First-principles data

## Ba3CrTa2O9 (C2/m)
r2SCAN+U results
zz component of the Cr electric-field-gradient tensor in its principal axis system: -4.82 ×10²¹ V/m²
electric field gradient asymmetry η at the chromium nucleus: 0.06
magnitude of the Cr quadrupole coupling constant: 17.5 MHz
highest nuclear quadrupole resonance frequency of chromium: 8.75 MHz
zz component of the Ta electric-field-gradient tensor in its principal axis system: 3.75 ×10²¹ V/m²
electric field gradient asymmetry η at the tantalum nucleus: 0.12